1. tetragonal C₂CoFeNi₄Zn₂ [I4/mmm]: r²SCAN bulk modulus B_0 226 GPa
2. cubic intermetallic MnPtPdAl [F-43m], P = 4 GPa: LDA magnetic moment 1.0 Bohr magnetons per atom
3. cubic hafnium gallium oxide (Hf₄GaO₈) [F-43m]: GGA-PBEsol bulk modulus B_0 115 GPa
4. trigonal intermetallic TiWAl₁₀ [P312], +1.5% (0001) biaxial strain, out-of-plane dimension fixed: GGA-PBEsol mean nearest-neighbour (NN) spacing 2.770 Å, shortest Ti nearest-neighbour distance 2.805 Å, maximum first-shell Ti–neighbour separation r_max 2.873 Å
5. PbGeBr4 [C2/m]: r2SCAN+rVV10 shortest interatomic distance involving Pb 3.012 Å
6. rhombohedral B₃Ga₄P₇ [R3]: DD-r2SCANH calculated minimum direct band gap 2.841 eV
7. rhombohedral titanium sesquisulfide [R-3], uniaxially strained by -1.5% along [11-20]: r²SCAN atomic volume 18 Å³ per atom
8. monoclinic C₂H₈FN₄O₄P [Cc]: HSE06+D3 conduction-band effective mass 3.20 mₑ
9. rhombohedral sodium zinc phosphide (Na₄ZnP₂) [R-3m]: SOGGA calculated minimum direct band gap 1.019 eV
10. Zr2Si [P4/nmm]: PET-MAD-S 1.6 (machine-learned potential) bulk modulus B_0 110 GPa
11. rhombohedral S₃Sb₄ [R-3m], ε_biax = +1% in the (0001) plane: LDA calculated VBM–CBM gap 0.0 eV
12. tetragonal intermetallic Pd₂NiIn [P4/mmm], lattice fixed to that of Pd₂AuIn: HSE c13 71.42 GPa, c33 139.6 GPa, c44 48.21 GPa, maximum site-projected spin moment 1.228 μB, Poisson's ratio from the Hill-averaged bulk and shear moduli 0.313, longitudinal sound velocity v_l (polycrystalline) 3.877 km s⁻¹